Calculated properties

With HSE, we obtain for a Ga vacancy with added 2 H near the interface of amorphous SiO2 on amorphous InGaZnO4 (model 2) (at a depth of 2.4 Å in amorphous InGaZnO4 from interface 1) (remark: one site in one model; shallow levels aren't counted; the defect moves or rebonds away from this site; includes a wider rearrangement of the stack) an equilibrium trap charge state with EF at Ev of a-InGaZnO4 of 3 e and a q(EF = E_CBM), a-InGaZnO4 of -1 e. With r²SCAN, we obtain for V_O + N near the interface of a-Al2O3 on a-InGaZnO4 (at a depth of 1.2 Å in amorphous Al2O3 from interface 1) (remark: one site in one model; shallow levels aren't counted; includes a wider rearrangement of the stack) an equilibrium trap charge state with EF at Ev of a-InGaZnO4 of 4 e and a q(EF = E_CBM), a-InGaZnO4 of -1 e.